DFT results

formula, space group, functional, result
KAgO₂, Pmmm, hybrid DFT (HSE06), theoretical band gap 2.26 eV
Fe₂RhO, P3m1, DFT (r2SCAN), worst-axis ρ0λ 310 ×10⁻¹⁶ Ω m²
BaLa₂PtTe₅, P4/mbm, r²SCAN+rVV10 shifted to the HSE06 gap, refractive index extrapolated to infinite wavelength 3.30; high-frequency dielectric constant 10.9; index of refraction n for 589 nm light 3.68; static electronic birefringence 0.232; double refraction for 589 nm light 0.510; direct absorption onset at α = 1 μm⁻¹ 1.31 eV
Fr4Ag3F10, I4/mmm, hybrid DFT (HSE06), maximum magnitude of the atomic-sphere moment μ(Ag) 0.65 μB; maximum magnitude of the atomic-sphere moment μ(F) 0.13 μB
Mn₂Mo₃O₈, P6₃mc, r²SCAN+U, band-gap shift per unit pressure -25.6 meV/GPa; theoretical dE_g/d ln V 4.36 eV; theoretical volume deformation potential of the minimum direct band gap 4.36 eV; slope of ln(magnetic moment) vs. ln(volume) 0.09; B 170 GPa
Ba2AgZn4Ge3, P-4m2, DFT (r2SCAN), DOS at the Fermi level 0.33 per eV per atom
C32H24N2O8Rh2, C2/m, r²SCAN with spin–orbit coupling, VB spin splitting 0.00 meV; linear-in-k valence-band spin-splitting parameter 0.00 eV Å; conduction-band spin splitting 0.00 meV; conduction-band spin-splitting coefficient α 0.00 eV Å
ordered Mg₂RhSn₀.₅Si₀.₅, P6̄m2, DFT (r2SCAN), "absorption cross section per particle volume (C_abs/V) for a small sphere immersed in water, 400 to 700 nm 21 μm²/μm³; absorption cross section per particle volume (C_abs/V) for a small sphere immersed in water, 700 to 1350 nm 4.7 μm²/μm³"
Ca₂Ir₂GaGe₃, Cm, DFT (r2SCAN), volume 18.9 Å^3/atom
KNbOBr₂Cl₂, C2, r²SCAN+rVV10, average atomic basin volume of potassium from Bader analysis 20.5 Å3; average atomic basin volume of niobium from Bader analysis 10.8 Å3; average atomic basin volume of oxygen from Bader analysis 15.1 Å3; average atomic basin volume of bromine from Bader analysis 35.4 Å3; average atomic basin volume of chlorine from Bader analysis 30.8 Å3
Mg₈IrCu₂, C2/m, DFT (r2SCAN), CIELAB lightness 86; redness (a*) -2; yellowness (b*) 1; chroma C* 2
Sc2TeS2, Immm, r²SCAN+rVV10, S-site Vzz 0.50 ×10²¹ V/m²; S-site field-gradient asymmetry parameter 0.44; magnitude of the S quadrupole coupling constant 0.845 MHz; highest ν_NQR(S) 0.436 MHz